## VTiC in P3m1, trigonal
DFT-r2SCAN results
electrons per atom (filled shells, Ti 3d): 2.8
band centre from the Fermi level (filled shells, Ti 3d): -2.04 eV
electrons per atom (filled shells, V 3d): 3.8
band centre from the Fermi level (filled shells, V 3d): -2.05 eV
electrons per atom (filled shells, C 2p): 3.3
band centre from the Fermi level (filled shells, C 2p): -3.87 eV